Simulation summary

Gd-doped zinc-blende Al0.67Sc0.33N (2.08% of cations replaced) (fully relaxed, single Al31Sc16GdN48 SQS) was studied in r2SCAN (remark: the same calculation in HSE06 missed its lab check; 4f levels left out), where its calculated band gap E_g (counting any defect levels) equals 3.1 eV.
Within HSE06 on r2SCAN+rVV10 geometries, wurtzite Al0.75Sc0.25N doped with Hf (18.8% of cation sites), charge-compensated by cation vacancies (6.25% of cation sites) (fully relaxed, single Al24Sc12Hf9N48 SQS) (remark: this method missed its lab check) is found to have a calculated band gap E_g (counting any defect levels) of 3.1 eV.
Within optB86b-vdW, an antiparallel bilayer of PtS2 on GaS in AbbA BaC stacking (sites lettered from the bottom, anions in capitals, strained to a common lattice) (remark: not checked against measurements) is found to have a calculated band gap E_g of 1.5 eV.
Within HSE06, tetragonal (P42/nmc) HfO2 with Al on 6.25% of the cation sites and P on 6.25% of the cation sites (stress-free, one quasi-random Hf28Al2P2O64 cell) (remark: not checked against measurements; the tetragonal cell is distorted, and is tetragonal only on average) is found to have a calculated band gap E_g (counting any defect levels) of 6.1 eV.
GaN constrained to the flat-layered hexagonal structure and containing 6.25% Ca on a cation basis plus compensating V_N on 2.08% of the N sublattice (fully relaxed, single Ga45Ca3N47 SQS) was studied in HSE06 on r2SCAN+rVV10 geometries (remark: this method missed its lab check), where its calculated band gap E_g (counting any defect levels) equals 1.6 eV.
Within HSE06 on r2SCAN+rVV10 geometries, HfO2 in the centrosymmetric orthorhombic Pbcn structure with aluminum and titanium substituting for 6.25% and 3.12% of the cations, respectively, and charge-balancing vacancies at 1.56% of the oxygen positions (fully relaxed, single Hf29Al2TiO63 SQS) (remark: not checked against measurements) is found to have a calculated band gap E_g (counting any defect levels) of 5.2 eV.
Mg/Si co-substituted wurtzite AlN with cation-site fractions of 4.17% Mg and 4.17% Si (zero stress, single Al44Mg2Si2N48 SQS, homogeneous polarization switching via the nonpolar h-BN-like phase) was studied in HSE06 on r2SCAN+rVV10 geometries, where its calculated band gap E_g (at the transition state) equals 4.5 eV.
Within r2SCAN, polar o-HfO2 with 3.12% of the cations replaced by Ba and 1.56% of the O sites left vacant as compensation ((001) film, in-plane biaxial strain -1%, a single quasi-random Hf31BaO63 configuration) (remark: not checked against measurements) is found to have a calculated band gap E_g (counting any defect levels) of 4.6 eV.
TiO2 (anatase, 8 f.u.) with Ti partially replaced by 1 Al and 1 P (lowest-energy configuration found, zero stress, space group P1) was studied in r2SCAN+rVV10 (remark: not checked against measurements), where its calculated band gap E_g equals 2.5 eV.
Within HSE06 on r2SCAN+rVV10 geometries, polar o-ZrO2 with 3.12% of the cations replaced by Sr and 1.56% of the O sites left vacant as compensation ((001) film biaxially strained by -2%, one Zr31SrO63 SQS, P reversal in 32 f.u., lowest path found, path unconstrained) is found to have a calculated band gap E_g (at the transition state) of 5.2 eV.
Within r2SCAN, monoclinic (P21/c) Hf0.5Zr0.5O2 with uncompensated vacancies on 3.12% of the O sites (clamped to the polar phase's (111) plane at +2% biaxial strain, in its own lowest orientation, one quasi-random Hf16Zr16O62 cell) (remark: not checked against measurements) is found to have a calculated band gap E_g (counting any defect levels) of 1.3 eV.
Within HSE06 on r2SCAN+rVV10 geometries, w-Al0.83Sc0.17N:Gd with Gd at 12.5% of cation sites (fully relaxed, single Al34Sc8Gd6N48 SQS) (remark: this method missed its lab check; 4f levels left out) is found to have a calculated band gap E_g (counting any defect levels) of 4.3 eV.
Within HSE06 on r2SCAN+rVV10 geometries, polar o-Hf0.5Zr0.5O2 with 3.12% of the cations replaced by Ca and 1.56% of the O sites left vacant as compensation ((111)-oriented film at +1% epitaxial strain, biaxial, one Zr16Hf15CaO63 special quasirandom structure, uniform switching through the Pbcm phase, oxygen ions passing through the cation planes) is found to have a calculated band gap E_g (at the transition state) of 5.0 eV.
Within HSE06, tetragonal (P42/nmc) ZrO2 with Gd on 6.25% of the cation sites, Ti on 3.12% of the cation sites and compensating vacancies on 1.56% of the O sites (stress-free, one quasi-random Zr29Gd2TiO63 cell) (remark: not checked against measurements; 4f levels left out) is found to have a calculated band gap E_g (counting any defect levels) of 5.4 eV.
polar orthorhombic (Pca21) ZrO2 with In on 6.25% of the cation sites and Ta on 6.25% of the cation sites (stress-free, one quasi-random Zr28In2Ta2O64 cell, uniform polarization reversal through the tetragonal structure) was studied in HSE06 on r2SCAN+rVV10 geometries, where its calculated band gap E_g (at the transition state) equals 5.5 eV.
polar orthorhombic HfO2 (space group 29) with a cation-site Sn fraction of 6.25% ((001) film, in-plane biaxial strain -2%, a single quasi-random Hf30Sn2O64 configuration) was studied in PBEsol (remark: not checked against measurements), where its calculated band gap E_g (counting any defect levels) equals 3.9 eV.
Within HSE06 on r2SCAN+rVV10 geometries, wurtzite Al0.75Sc0.25N with La on 12.5% of the cation sites (stress-free, one quasi-random Al30Sc12La6N48 cell, uniform polarization reversal through the layered hexagonal structure) is found to have a calculated band gap E_g (at the transition state) of 2.7 eV.
Within DD-PBE0 on r2SCAN+rVV10 geometries, rutile TiO2–SnO2 with (001) superlattice ordering (5 and 1 cation planes in turn, stress-free, space group Cmcm) (remark: not checked against measurements; the rutile cell can't hold a distortion that may lower it) is found to have a calculated band gap E_g of 3.2 eV.
Within HSE06, P42/nmc-phase Hf0.25Zr0.75O2 with 6.25% O-site vacancies left uncompensated (fully relaxed, single Zr24Hf8O60 SQS) (remark: not checked against measurements) is found to have a calculated band gap E_g (counting any defect levels) of 1.6 eV.
Within HSE06 on r2SCAN+rVV10 geometries, titanium-doped tetragonal-phase HfO2 (P42/nmc), doping level 6.25% of cation sites (in-plane cell vectors of the polar phase's (111) plane scaled by +3% biaxial strain, own orientation of lowest energy, one special quasi-random Hf30Ti2O64 cell) (remark: not checked against measurements; the tetragonal cell is distorted, and is tetragonal only on average) is found to have a calculated band gap E_g (counting any defect levels) of 5.0 eV.
Within HSE06 on r2SCAN+rVV10 geometries, polar orthorhombic (Pca21) ZrO2 with Y on 6.25% of the cation sites, Ti on 3.12% of the cation sites and compensating vacancies on 1.56% of the O sites (stress-free, one quasi-random Zr29Y2TiO63 cell, uniform polarization reversal with oxygen crossing the cation planes, through Pbcm) is found to have a calculated band gap E_g (at the transition state) of 4.6 eV.
Pca21-phase ZrO2 with germanium on 3.12% of its cation sites and charge-uncompensated vacancies on 3.12% of its O sites (fully relaxed, single Zr31GeO62 SQS) was studied in HSE06 on r2SCAN+rVV10 geometries (remark: not checked against measurements), where its calculated band gap E_g (counting any defect levels) equals 2.6 eV.
Within r2SCAN+rVV10, an antiparallel bilayer of WSi2N4 in AbBcBbA BaAcAaB stacking (sites lettered from the bottom, anions in capitals) (remark: not checked against measurements) is found to have a calculated band gap E_g of 2.2 eV.
Within HSE06 on r2SCAN+rVV10 geometries, the 180° domain wall on (100) in polar orthorhombic (Pca21) HfO2 (with the tetragonal pattern reversed and the polar layers in register, strained across the polar axis by 0% along a and -1.5% along b) (remark: not checked against measurements) is found to have a calculated band gap E_g (of a single domain, on the supercell's k-mesh) of 6.1 eV, a calculated band gap E_g (with the walls, on the supercell's k-mesh) of 5.9 eV, a valence band edge relative to the single-domain value of 0.19 eV and a CBO relative to a single domain of -0.07 eV.
Within HSE06 on r2SCAN+rVV10 geometries, perovskite-phase SrTiO3 with Ba occupying 3 of the Sr sites in 4 formula units (lowest arrangement found, (110) film at +2% biaxial strain, space group Pm) (remark: not checked against measurements; for one orientation of the dopants) is found to have a calculated band gap E_g of 3.9 eV.
antipolar orthorhombic (Pbca) ZrO2 with Al on 6.25% of the cation sites and compensating vacancies on 1.56% of the O sites (clamped to the polar phase's (001) plane at -1% biaxial strain, in its own lowest orientation, one quasi-random Zr30Al2O63 cell) was studied in r2SCAN (remark: not checked against measurements), where its calculated band gap E_g (counting any defect levels) equals 4.2 eV.
Sr-doped rutile TiO2 with 1 Sr replacing Ti and 1 O vacancy per 8 formula units (lowest-energy configuration found, relaxed to zero stress, space group Cm) was studied in r2SCAN+rVV10 (remark: not checked against measurements), where its calculated band gap E_g equals 3.0 eV.
Within DD-PBE0 on r2SCAN+rVV10 geometries, a (100) superlattice of rutile TiO2 and SiO2 (7 and 1 cation planes in turn, stress-free, space group P2/m) (remark: not checked against measurements) is found to have a calculated band gap E_g of 2.9 eV.
Within LDA, Yb-doped zinc-blende AlN (25% of cations replaced) (fully relaxed, single Al36Yb12N48 SQS) (remark: the same calculation in HSE06 missed its lab check; 4f levels left out) is found to have a calculated band gap E_g (counting any defect levels) of 2.8 eV.
wurtzite AlN with Er on 16.7% of the cation sites (stress-free, one quasi-random Al40Er8N48 cell, lowest unconstrained path found for polarization reversal in 48 formula units) was studied in HSE06 on r2SCAN+rVV10 geometries (remark: 4f levels left out), where its calculated band gap E_g (at the transition state) equals 4.2 eV.
rutile TiO2 ((110) film strained 50% of the way to the lattice of MoO2, space group Imma) was studied in DD-PBE0 on r2SCAN+rVV10 geometries (remark: not checked against measurements), where its calculated band gap E_g equals 3.2 eV.
perovskite-phase SrTiO3 with Ca occupying 6 of the Sr sites in 8 formula units (single quasirandom supercell with P42mc symmetry at zero stress) was studied in DD-PBE0 on r2SCAN+rVV10 geometries (remark: not checked against measurements), where its calculated band gap E_g equals 3.9 eV.